Simulation summary

## rhombohedral Mn2CrSiS6 (space group No. 146)
SevenNet-0 (machine-learned potential) results
lowest ω_opt(Γ) (< 0 if imaginary): 76.10 cm^-1

## CsMg3CdSb3 (space group Pmm2)
MACE-MPA-0 (machine-learned potential) results
lowest ω_opt(Γ) (< 0 if imaginary): 34.43 cm^-1

## rhombohedral NbW6Al (space group No. 166)
PBEsol results
lowest ω_opt(Γ) (< 0 if imaginary): 106.9 cm^-1

## trigonal V3Si5C8 (space group No. 156)
MACE-MPA-0 (machine-learned potential) results
lowest ω_opt(Γ) (< 0 if imaginary): 65.68 cm^-1

## La4Y4SnGe3N2 (space group Amm2)
MACE-MPA-0 (machine-learned potential) results
lowest ω_opt(Γ) (< 0 if imaginary): 32.31 cm^-1

## rhombohedral Y3P2 (space group No. 166)
MACE-MPA-0 (machine-learned potential) results
lowest ω_opt(Γ) (< 0 if imaginary): 84.56 cm^-1

## tetragonal Ir4Zn5 (space group No. 139)
PET-OMat-S (machine-learned potential) results
lowest ω_opt(Γ) (< 0 if imaginary): -75.96 cm^-1

## YZn2Al (space group P63/mmc)
HSE06 results
lowest ω_opt(Γ) (< 0 if imaginary): 90.84 cm^-1

## monoclinic Ag5Tl3 (space group No. 12)
PET-OMat-S (machine-learned potential) results
remark: doubtful: it relaxed to a cell whose proportions differ from the given one's by over 8%
lowest ω_opt(Γ) (< 0 if imaginary): 29.07 cm^-1

## trigonal FrCu3S2 (space group No. 164)
PET-MAD-S 1.6+D3(BJ) (machine-learned potential) results
remark: doubtful: it relaxed to a cell whose proportions differ from the given one's by over 8%
lowest ω_opt(Γ) (< 0 if imaginary): 53.67 cm^-1

## orthorhombic Si4Ge3Sn (space group No. 25), ε_biax = +1.5% in the (010) plane
PBEsol results
lowest ω_opt(Γ) (< 0 if imaginary): 68.96 cm^-1

## rhombohedral Mn2Ti3GaS8 (space group No. 166)
MACE-MPA-0 (machine-learned potential) results
remark: not the ground state
lowest ω_opt(Γ) (< 0 if imaginary): 51.68 cm^-1